{"compound": "La6 Li1 Mg3 Sr2", "space_group": "I4mm", "method": "mBEEF", "density of states within about 0.4 eV of the Fermi energy [states/eV per atom]": 1.222}